DFT results

According to HSE06 on r²SCAN geometries, a Ga atom (bonded to 4 O; 1.70 Å from the defect) at an O vacancy (charge 0; the missing O was bonded to 2 Ga and 1 Zn; nearest metals Ga at 1.6 Å, Zn at 1.6 Å, Ga at 1.7 Å, Zn at 3.1 Å and In at 3.3 Å) in amorphous InGaZnO4 (remark: such values missed their lab check; a learned potential made the glass; the sign means little, as η is near 1) has a quadrupole coupling C_Q of ⁷¹Ga of -18.1 MHz.